the reaction CCCHCCF2* → CCCHCCF* + F* on Al-terminated θ-CuAl2(001) was studied in r2SCAN+rVV10//rev-vdW-DF2 (remark: not checked against measurements), where its ΔE$_{rxn}$ (species adsorbed separately) equals -1.97 eV.
The reaction Ru(tmm)(CO)3 → C7H5O3Ru* + H* (by C-H scission; Ru(tmm)(CO)3 = tricarbonyl(trimethylenemethane)ruthenium) at a full inhibitor layer of (dimethylamino)trimethylsilane (bound by SiMe3(NMe2) → SiC5H14N* + ½ H2; 1.8 per nm²) on Pt (111), bare (A = 1.67 nm² per cell) was studied in rev-vdW-DF2//r2SCAN+rVV10 (remark: not checked against measurements; other bonds change too; the inhibitors move aside, over an unknown barrier), where its reaction energy from the separated reactants to the adsorbed products equals -0.51 eV.
The reaction B-C + NH3 → B-NH2 + H-C of one molecule with one B-C bond in amorphous SiBCN with 8% H (modelled as Si28B24N54C8H10) (lowest found in a search over such bonds) was studied in r2SCAN on r2SCAN+rVV10 geometries (remark: the same calculation in r2SCAN+rVV10 missed its lab check on reaction energies; the glass is a bond-switching model; this glass's gap and easiest reactions may be those of defects), where its reaction energy relative to the gas-phase molecule and the pristine glass (negative = exothermic) equals -1.80 eV.
the reaction IrCp(CO)* → Ir(CO)* + (Cp)* on Al/Ir-terminated IrAl(110) was studied in rev-vdW-DF2 (remark: this method puts whole depositions too far uphill), where its ΔE$_{rxn}$ (species adsorbed separately) equals 0.52 eV.